Al7InP5As3 (Cm, no. 8) was studied in DFT-PBE, where its average distance from the Al site to its 4 nearest neighbors equals 2.430 Å.